Ca₂Ir₃RuSi₄ (#115), La replacing Ca (LaCa), substituted fraction x = 1/8 by GGA-PBEsol => D(E) averaged from about 0.4 eV below to about 0.4 eV above EF 0.462 states/eV per atom
Fe₂NiPd₂Pt₅ (#1) by PBEsol+DMFT => theoretical band gap Eg 0.00 eV
IrMn₂Si(1 1 0) (#216), film thickness 4.1 Å by LDA => WF 4.49 eV
In₂S₂Se₂Zn (#1), As replacing S (AsS) (site 2 of 2), substituted fraction x = 1/10 by evGW@r2SCAN => theoretical largest gap near EF 1.609 eV, theoretical energy gap between occupied and unoccupied states 1.609 eV
Au₂PdSn₆, slab cut parallel to the (100) plane, about 10 Å thick, orientation given in the ordered crystal's axes, with germanium in place of the outermost tin by LDA => WF 4.66 eV
Li₂O(0 0 1) (#136), film thickness 9.2 Å by mTASK => ionization potential 4.63 eV
FeH₃Na(112̄0) (#194), film thickness 5.0 Å by GGA-PBEsol => surface formation energy 0.41 J/m^2
Ba₂MgO₆S(1 1 0) (#225), film thickness 11.0 Å by HSE06@PBE => electron affinity χ 3.22 eV
B₂Ir(1 0 0) (#59), film thickness 7.8 Å by WC => D(E) averaged from about 0.2 eV below to about 0.2 eV above EF 0.236 states/eV per atom
AlGaS₃ (#155), neutral Al on the Ga site (AlGa), 40-atom cell, chemical potentials of the pure elements by HSE (remark: doubtful: it includes the strain energy of another functional's geometry) => formation enthalpy -1.44 eV
CuLuO₂ (#166) by r²SCAN => lattice parameter a 3.427 angstrom, length of lattice vector c 17.07 angstrom
FeGeY(1 0 0) (#139), film thickness 4.0 Å by r²SCAN => D(E) averaged from about 0.2 eV below to about 0.2 eV above EF 0.826 states/eV per atom, spin polarisation near the Fermi level -5.09 %, largest local magnetic moment (spin contribution) 2.642 μB
GeNi₂ (#194), Zr replacing Ni (ZrNi) (14-fold site), substituted fraction x = 1/24 by HSE => substitution energy E_sub -0.47 eV
AlBN2 (C222), O substituting for N (next to 4 B), under +3% of biaxial strain in the (110) plane ({100} on the underlying cubic axes), 1 in 16 by HSE => theoretical largest gap near EF 3.359 eV, theoretical energy gap between occupied and unoccupied states 0.000 eV
AsBa₄H₂Sb (#74) by GGA-PBEsol => formation energy -0.92 eV/atom
AuBaNiSn₂(1 0 0) (#129), film thickness 7.0 Å by SCAN+rVV10 (remark: doubtful: it includes the strain energy of another functional's geometry) => surface formation energy 0.89 J/m^2
AuBi₃Pd₁₂ (#123), Ni replacing Pd (NiPd) (site 2 of 5), substituted fraction x = 1/24 by r²SCAN => lattice parameter a 4.050 angstrom, length of lattice vector c 16.27 angstrom, average distance from the dopant site to its 12 nearest neighbors 2.837 angstrom, per-atom volume change ΔV/V0 -0.742 %
ordered Sc₀.₅In₀.₅N(112̄0) (#156), film thickness 5.3 Å by MACE-MPA-0 (machine-learned potential) => surface formation energy 1.32 J/m^2
VWRu6 (P-6m2), neutral V-on-Ru antisite (site 1 of 2), 24-atom cell, from the pure elements by HSE (remark: doubtful: it includes the strain energy of another functional's geometry) => formation enthalpy -0.83 eV
sigma-Ni₂O₇P₂(0 1 0), film thickness 14.7 Å by GGA-PBEsol (remark: not the ground state) => magnetization M 0.36 Bohr magnetons per atom
SSc₂(1 0 0) (#129), film thickness 10.8 Å by r²SCAN => mean NN distance 2.521 angstrom, distance between the top and bottom atomic planes of the slab 9.346 angstrom, shortest interatomic distance d_min 2.475 angstrom
PtSe₄Zr (#12), free-standing 2D crystal, 1 layer thick by HSE06+D3 => ionization potential 5.73 eV
Hf₂S (#194), Ga replacing Hf (GaHf), substituted fraction x = 1/16 by PET-OMat-S (machine-learned potential) => substitution energy E_sub 1.08 eV
InLiO₆Si₂ clinopyroxene(0 0 1), film thickness 7.6 Å by r²SCAN => ionization potential 6.25 eV
CdHgMg₂Se₄ (#156), In replacing Cd (InCd), substituted fraction x = 1/4 by PET-OMat-S (machine-learned potential) => substitution energy E_sub 0.42 eV
ordered In₀.₅Ga₀.₅P (#166), Hg replacing In (HgIn), substituted fraction x = 1/8 by PET-OMat-S (machine-learned potential) => substitution energy E_sub 0.79 eV
Pd5AuCu2 (I4/mmm), neutral C interstitial, 32-atom cell by HSE => D(E) averaged from about 0.4 eV below to about 0.4 eV above EF 0.486 states/eV per atom
SrCaSb (I4/mmm), Pb substituting for Sb, 1 in 10 by GGA-PBEsol => net μ_spin per cell 1 μB, largest local magnetic moment (spin contribution) 0.031 μB
Br₆Li₂Pt (#162), free-standing 2D crystal, 1 layer thick by HSE06+D3 => theoretical band gap Eg 3.18 eV
In3Ga2PAs4 (Cm), (010) surface, 8.3 Å film by LDA => theoretical minimum vertical band gap 1.102 eV
AgAu₆Sn₈(101̄1) (#148), film thickness 13.1 Å by N12 (remark: doubtful: it includes the strain energy of another functional's geometry) => surface formation energy 0.43 J/m^2
CTa (#139), B replacing C (BC), biaxial ε∥ = -1.6% on (001), doping level 1/16 by PET-OMAD-S (machine-learned potential) => substitution energy E_sub 0.18 eV